First-principles data

Q: What does r2SCAN molecular dynamics give for the recoil ejection of GeH from the surface of H-passivated 2×1 Ge(100) surface with each dimer atom capped by a single H (surface-normal impulse toward the vacuum on all of GeH, linked to the slab by 3 Ge–Ge bonds, its Ge located 1.45 Å below the uppermost atom, 1.28 nm² cell at 0 K) (remark: this method missed its lab check on differences between elements' cohesive energies; a weaker kick sends it skimming sideways, and might free it in the end)?
A: The critical recoil energy is 7.81 eV and the minimum recoil energy for ejection over the removal energy at frozen geometry is 1.34.

Q: What does HSE06 give for an Ir<sub>Ti</sub> center in rutile TiO<sub>2</sub> (P4<sub>2</sub>/mnm) (total spin moment of 0 μB in the -1 charge state and 1 μB in the -2 charge state) (remark: depends on the cell's size; the host also self-traps holes; such values missed their lab check)?
A: The luminescence band width at 0 K for capture of a hole by the defect with charge -2 is 0.46 eV.

Task: estimate the HSE06 result for H at an interstitial site in amorphous In-Hf oxide (In:Hf = 5:1 at. ratio) (average over sites) (remark: a learned potential made the glass; not checked against measurements; the RPA puts such levels lower in energy).
Answer: position of the (+1/-1) defect level below the bottom of the conduction band (hydride centres only in the -1 state) -0.89 eV

Q: What does HSE06 give for a Pt<sub>i</sub> center in monoclinic WO<sub>3</sub> (P2<sub>1</sub>/c) (remark: this charge state isn't settled)?
A: The Pt–O nearest-neighbour bond length for charge +6 is 1.95 Å, the Pt–O nearest-neighbour bond length for charge +5 is 1.95 Å, the Pt–O nearest-neighbour bond length for charge +4 is 1.96 Å and the Pt–O nearest-neighbour bond length for charge +2 is 1.97 Å.

Q: What does r2SCAN+rVV10 with HSE06 band edges give for a Li<sub>Cd</sub> center in CdTe (best-case growth conditions for incorporation, μ_Li = -1.77 eV and μ_Cd = -1.03 eV with the elemental standard states as zero) (remark: not checked against measurements)?
A: The charge-state +1 formation energy (E<sub>F</sub> at the VB maximum) is 1.30 eV, the charge-state -1 formation energy (E<sub>F</sub> at the VB maximum) is 1.02 eV and the formation energy (E<sub>F</sub> = E<sub>g</sub>/2) is 0.24 eV.

Q: What does B2GP-PLYP-D3(BJ)//ωB97X-D3(BJ) give for the gas-phase ion-pair formation e⁻ + V(NtBu)Cl3 → V(NtBu)Cl2⁺ + Cl⁻ + e⁻ (remark: not checked against measurements)?
A: The thermochemical onset at 0 K is 8.52 eV.

Task: estimate the transition-state theory with Eckart tunneling on PW6B95-D3(BJ)//ωB97X-D3(BJ) result for the gas-phase conversion of NiCl<sub>2</sub> to Ni(PH<sub>2</sub>)Cl via protonolysis by PH<sub>3</sub> with release of HCl (remark: the same calculation in ωB97M-V missed its lab check on rates).
Answer: log₁₀ of the rate coefficient in cm³ molecule⁻¹ s⁻¹ at 100 °C in the high-pressure limit -23.0, log₁₀ of the rate coefficient in cm³ molecule⁻¹ s⁻¹ at 200 °C in the high-pressure limit -20.7, log₁₀ of the rate coefficient in cm³ molecule⁻¹ s⁻¹ at 300 °C in the high-pressure limit -19.1 and log₁₀ of the rate coefficient in cm³ molecule⁻¹ s⁻¹ at 400 °C in the high-pressure limit -17.9

Task: estimate the rev-vdW-DF2 result for Mo(PF<sub>3</sub>)<sub>5</sub> on the (110) surface of molybdenum precovered with 6.8 oxygen atoms per nm² (1.75 nm² surface supercell) (remark: a bond is so stretched that an adsorbate may be little more than its pieces).
Answer: q<sub>ads</sub> (Bader) -1.30 e, change in work function due to adsorption 0.50 eV and highest harmonic wavenumber of the adsorbate 860 cm^-1

Task: estimate the r2SCAN+rVV10 result for polar Pca2₁ HfO<sub>2</sub> containing Al on 12.5% of cation sites together with compensating O-site vacancies on 3.12% of O sites (coherent with the (001) plane of the polar phase at +2% biaxial strain, in its own most stable orientation, one SQS supercell (Hf<sub>28</sub>Al<sub>4</sub>O<sub>62</sub>)) (remark: the best-oriented polar phase is strongly distorted).
Answer: ECN(Al) 5.0, average bond length of Al 1.885 Å, ECN(Hf) 6.1, average bond length of Hf 2.109 Å, ECN(O) 3.0 and average bond length of O 2.075 Å

Q: What does r2SCAN on r2SCAN+rVV10 geometries give for an Al atom (in C3H8AlO2; bonded to 2 O, and to 3 O of the surface) of the adsorbed product of the step O-AlMe(OiPr)* + H2O → O-Al(OH)(OiPr)* + CH4 (earlier: AlMe2(OiPr) monomer binds at O-H and loses Me as CH4) on hydroxylated (0001) surface of α-Al<sub>2</sub>O<sub>3</sub> with a bridging OH density of 15.3 nm⁻² (θ = 0.73 nm⁻²) (remark: the product may have lower forms)?
A: The number of electrons gained by the adsorbate on core-hole formation from Bader analysis, which overestimates the charge transfer is 0.32.

Task: estimate the r2SCAN+rVV10 result for rock salt-type AlN:Sr,Ti (8.33% Sr, 8.33% Ti, relative to all cations) (0 GPa, Al<sub>40</sub>Sr<sub>4</sub>Ti<sub>4</sub>N<sub>48</sub> quasirandom supercell, single configuration).
Answer: ECN(Al) 5.5, average bond length of Al 2.036 Å, ECN(Ti) 5.4, average bond length of Ti 2.049 Å, ECN(Sr) 6.0 and average bond length of Sr 2.340 Å

Q: What does r2SCAN ΔSCF on r2SCAN+rVV10 geometries give for a C atom (bonded to 3 H and N; one of 8 alike) of intact adsorbed Zr(NMe2)4 on bare (010) surface of NiSi (space group Pnma, b < a and b < c) (θ = 0.44 nm⁻²) (remark: not checked against measurements; the thin slab distorts; the surface is metastable, as it has a lower form; partly dissociated, with a bond stretched by over 18%)?
A: The initial-state part of the C 1s shift (relative to C bonded to 3 H and N in gaseous Zr(NMe2)4, a mean over 8 such atoms, after adding the adsorbate-free surface's work function) is 1.32 eV.

Q: What does r2SCAN+rVV10 give for the reaction Si-Si + HCl → Si-Cl + H-Si of one molecule with one Si-Si bond in amorphous SiOₓ with x = 1.5 (modelled as Si44O66) (at one 2.33 Å bond picked as typical, with the attacked Si bonded to 3 O and 1 Si, and the leaving Si to 1 O and 3 Si at angles of 104°, 108° and 114° to the bond, at the transition state) (remark: the glass is a bond-switching model; other bonds change too)?
A: The q<sub>Bader</sub>(attacked Si) is 3.06 e, the atoms-in-molecules (AIM) net charge of the leaving silicon is 0.96 e, the AIM charge on the chlorine atom from the reactant molecule is -0.59 e and the net atomic charge of the transferred H from Bader analysis is -0.68 e.

Task: estimate the RPBE ΔSCF on r2SCAN+rVV10 geometries result for a surface Ta atom (bonded to 5 N, and to 2 C of the adsorbate; 0.6 Å below the adsorbate-free surface's top heavy atom) beside intact adsorbed MgCp2 on uncovered, distorted (100) face of TaN in its cubic phase (θ = 0.65 nm⁻²) (remark: its lab check passed, but had no case like this; the thin slab distorts; the surface is metastable, as it has a lower form; partly dissociated, with a bond stretched by over 18%; the slab is probably too thin, so it may be 0.4 eV off).
Answer: Ta 4f7/2 chemical shift referenced to the substrate's own Ta 4f7/2 line -0.13 eV

Task: estimate the optB88-vdW on rev-vdW-DF2 geometries result for an ordered monolayer of the carboxylic acid C8H8O2 (R-COOH → RCOO* + ½ H2, R = benzyl) on clean Co(0001) single-crystal surface (areal density 4.76 nm⁻², 2-molecule supercell) (remark: not checked against measurements; uncertain by about 0.2 μB).
Answer: Δμ<sub>spin</sub> of the ferromagnetic slab (coated − uncoated) 0.0 μB per molecule

Task: estimate the r2SCAN result for N-on-O substitution near the SiO<sub>2</sub>/polar GaN interfaces (SiO<sub>2</sub>/GaN interface #1 (Ga-polar, (0001)), 1.3 Å on the amorphous SiO<sub>2</sub> side, bonded to 1Ga+1Si) (remark: one site in one model; includes a wider rearrangement of the stack; the same calculation in HSE06 missed its lab check).
Answer: effective U for charge state +1 0.31 eV

Q: What does PBEsol give for WC (P-6m2) (WC-type structure, in shear on (11-22) along [-1-123], other stresses relaxed) (remark: the same calculation in r2SCAN missed its lab check)?
A: The ideal shear strength (ISS) taken as the first peak in true stress is 76.7 GPa.

Task: estimate the LAK on r2SCAN geometries result for an O atom (bonded to 2 Ga and 2 Zn; 2.92 Å from the defect) at interstitial H (charge +1; as a hydroxyl; nearest metals Ga at 2.4 Å, Zn at 2.6 Å, Ga at 2.6 Å, Zn at 3.1 Å and Ga at 3.1 Å) in amorphous Ga-Zn oxide (Ga:Zn = 5:1) (remark: such values missed their lab check; a learned potential made the glass; includes a lasting rearrangement of the glass).
Answer: ¹⁷O quadrupole coupling constant (C_Q) 3.12 MHz

Task: estimate the PBEsol ΔSCF on HSE06 geometries result for an N atom (bonded to 1 B at 1.50 Å and 2 Si at 1.75 to 1.78 Å; bonded to the added B; 5.2 Å into the amorphous Si3N4 from the interface) at a Si dangling bond (backed by three N) with B in place of the Si (charge 0; 6.6 Å into the amorphous Si3N4 from the interface) in a stack of layer of SiO<sub>2</sub> on top of Si<sub>3</sub>N<sub>4</sub> (remark: atoms' shifts narrowly missed their lab check; one small model of the interface).
Answer: change in the same atom's N 1s binding energy on introducing the defect 0.04 eV, initial-state N 1s binding energy shift relative to the same atom in the defect-free structure -0.03 eV and core-hole screening contribution to the N 1s shift with respect to the same atom in the absence of the defect 0.07 eV

Q: What does r2SCAN+rVV10 give for the reaction Zr* + 4 F* + 4 Ga(NMe2)3(g) → Zr vacancy + Zr(NMe2)4(g) + 4 GaF(NMe2)2(g) at a top Zr atom (originally bonded to 6 F; already out on the surface, 6.4 Å from its lattice site) on fluorinated m-ZrO<sub>2</sub>(-111) with 18.0 F/nm² (reconstructed surface, 1.33 nm² cell) (remark: this method missed its lab check on which materials etch; the surface has many rebuilt forms, and lower ones may exist; the surface is metastable, as it has a lower form)?
A: The ΔE<sub>rxn</sub> per atom removed (overall reaction) is 4.50 eV.

Task: estimate the HSE06 on r2SCAN geometries result for a Zn atom (bonded to 4 O; 3.60 Å from the defect) at an O vacancy holding two H (charge 0; as two H on metals; the missing O was bonded to 1 Ga and 3 Zn; nearest metals Ga at 1.8 Å, Zn at 2.1 Å, Zn at 2.2 Å, Zn at 3.1 Å and Zn at 3.2 Å) in amorphous Ga-Zn-O with Ga:Zn = 1:2 (remark: such values missed their lab check; a learned potential made the glass; includes a lasting rearrangement of the glass).
Answer: ⁶⁷Zn quadrupolar coupling constant C_Q -17.7 MHz

Task: estimate the r2SCAN result for Sn_Rh at the Σ3 (112)[1-10] STGB in CsCl-type RhAl (A = 0.87 nm² per solute) (remark: not checked against measurements).
Answer: energy of the solute at its most stable segregation site minus that on a substitutional site in bulk RhAl -1.78 eV

Q: What does r2SCAN+rVV10 give for a surface O atom (bonded to 2 Hf, and to Ga of the adsorbate; 0.3 Å below the adsorbate-free surface's top heavy atom) beside intact adsorbed GaMe3 on clean monoclinic HfO<sub>2</sub>(001) slab (θ = 0.95 nm⁻²) (remark: the surface is metastable, as it has a lower form)?
A: The d<sub>min</sub>(O–Hf) is 2.00 Å, the max. O-Hf bond distance is 2.36 Å and the substrate–adsorbate bond distance d(O–Ga) is 1.96 Å.

Task: estimate the PBEsol result for lithium diffusing interstitially in rhombohedral LaAlO<sub>3</sub> (R-3c) (path: the lowest for long-range travel, charge +1) (remark: rough, as the host's stress is far from linear; depends on the cell's size; not checked against measurements).
Answer: pressure derivative of the migration barrier, dE_m/dP 2.2 Å³, ∂E<sub>m</sub>/∂ε<sub>biax</sub> in the (001) plane, tensile strain positive -145 meV/%, minimum strain derivative of the migration barrier over orientations, uniaxial stress along [100] (tensile strain positive) -271 meV/% and largest (most positive) strain coefficient of the migration energy among orientations, under uniaxial tension along [100] 107 meV/%

Q: What does LC-ωPBE-D3(BJ)/SMD//B3LYP-D4 give for the aqueous cleavage of the Si-O bond of Si(OSiH3)2(O⁻)-OSiH3 (a cluster model of SiO2 in an alkali) by OH⁻ (3 further explicit waters, etchant at 1 mol/L, associative path) (remark: this method missed its lab check; continuum solvation is poor at so high a charge)?
A: The overall free-energy barrier ΔG‡ (25 °C, largest climb from the reactants or any earlier minimum) is 81.6 kJ/mol and the log10 of the per-bond transition state theory rate in s⁻¹ at 25 °C in 1 M etchant is -1.5.

Task: estimate the rev-vdW-DF2 on r2SCAN+rVV10 geometries result for the reaction Si-O + HBr → Si-Br + H-O of one molecule with one Si-O bond in non-crystalline SiO<sub>2</sub> of normal mass density from a bond-switching simulation (one bond selected for low E<sub>TS</sub>, r = 1.62 Å, CN(attacked Si) = 4 O, CN(leaving O) = 2 Si, θ(Si–O–Si) = 122°) (remark: the same calculation in r2SCAN+rVV10 missed its lab check on reaction energies; the glass is a bond-switching model; the attacked bond doesn't fully break).
Answer: net reaction energy E<sub>rxn</sub> (reference: molecule in vacuum and empty glass matrix, negative values favorable) 0.37 eV

Q: What does rev-vdW-DF2 give for the band of the Si-Si stretch of SiH3 bonded to Si (mixed with the Si-Si stretch of SiH2 bonded to two Si; motion of the slab's own bonds; one mode per cell) at the reacting site before the step Si2H5* → SiH* + SiH4(g) (at two bonded surface atoms (Si-Si2H5 and Si-H)) on H-terminated Si(110) (apart from the reaction site) (1.3 nm² supercell) (remark: less sure, as it couples to atoms that were held)?
A: The ω<sub>harm</sub> is 398 cm^-1.

Task: estimate the binary-encounter-Bethe (BEB) theory on G0W0 levels//ωB97X-D3(BJ) result for gaseous InCl(AsH3) (name: (arsine)chloroindium) (remark: this method missed its lab check).
Answer: σ<sub>max</sub> (total electron-impact ionization) 14.0 Å²

Task: estimate the PBEsol ΔSCF on r2SCAN+rVV10 geometries result for an N atom (in C2H6N; bonded to 2 C, and to Al of the surface) of reacted W(NtBu)2(NMe2)2 (split into C10H24N3W (on Al and N) and C2H6N (on Al)) on bare AlN(10-10) (coverage 0.59 per nm²) (remark: not checked against measurements; other products may be lower).
Answer: ΔBE N 1s (ref. N bonded to 2 C and W in gaseous W(NtBu)2(NMe2)2) -0.87 eV

Task: estimate the HSE06 result for the Ag<sub>Zn</sub>-F<sub>O</sub> complex in ZnO (charge +1, spin 1/2, about Cs symmetry, nucleus: Zn with 4 O at 1.96 to 1.98 Å, 3.53 Å from the atom with the most spin) (remark: the isotropic part lacks core polarization).
Answer: ⁶⁷Zn A-tensor principal value closest to zero -3.01 MHz, middle ⁶⁷Zn A-tensor principal value (ordered by magnitude) -5.00 MHz and ⁶⁷Zn HFC tensor eigenvalue of greatest magnitude -6.43 MHz

Q: What does rev-vdW-DF2 with HSE06 band edges give for a C<sub>i</sub> center in cubic ordered In<sub>0.25</sub>Al<sub>0.75</sub>P (P-43m) (ordered alloy, elemental reference states for all atomic chemical potentials) (remark: a lower state may be missing; not checked against measurements)?
A: The formation energy (E<sub>F</sub> = E<sub>g</sub>/2) is 4.11 eV and the stable charge state q at midgap E<sub>F</sub> is 1 e.

Q: What does transition-state theory on r2SCAN+rVV10 give for the reaction Hf-O + NH3 → Hf-NH2 + H-O of one molecule with one Hf-O bond in Hf<sub>2</sub>Si<sub>2</sub>O<sub>5</sub>N<sub>2</sub> with an amorphous structure (one scissile bond of 2.24 Å picked for a low-energy TS, attacked Hf centre bearing 6 O, departing O bearing 1 Si and 2 Hf at 98° and 142° to the scissile bond) (remark: not checked against measurements; a learned potential made the glass; other bonds change too; may be several orders of magnitude too high; the search is unsure in glasses with a metal; includes a lasting rearrangement of the glass; no tunnelling or back reaction)?
A: The base-10 logarithm of the per-bond reaction rate in s⁻¹ under equilibrium with the gas phase (p = 1 bar, T = 25 °C) is 9.6.